| crystal | space group | method | formation energy [eV atom⁻¹] |
|---|---|---|---|
| CaB$_3$O$_4$(OH)$_3$ | P2$_1$/c, No. 14 | r2SCAN | -2.3 |